Simulation summary

1. the aqueous equilibrium [Fe(C2O4)(H2O)4]⁺ ⇌ [Fe(C2O4)(OH)(H2O)3] + H⁺, ligand, in any protonation state: oxalate: LC-ωPBE-D3(BJ)/SMD//B3LYP-D4 with no outer waters and a literature proton hydration energy (remark: the same calculation in ωB97M-V/SMD missed its lab check; the method's mean absolute error on like measurements is 4.1 log units) pKa at 25 °C 0.3
2. reaction [TaF(OH)5]⁻(aq) ⇌ [TaOF(OH)4]²⁻(aq) + H⁺(aq): LC-ωPBE-D3(BJ)/SMD//B3LYP-D4 with no outer waters and a literature proton hydration energy (remark: the same calculation in ωB97M-V/SMD missed its lab check; the method's mean absolute error on like measurements is 4.1 log units) pKa at 25 °C 14.2